First-principles data

Rh2PbGe (space group Pmmn) | r2SCAN | cell volume per atom 18 Å³/atom
TlCsCl₃ (space group Fm-3m, no. 225) | r²SCAN+rVV10 | ρ_calc 4.37 g/cm^3 | decomposition energy (negative if stable) 18 meV/atom | E_coh per atom 3.03 eV per atom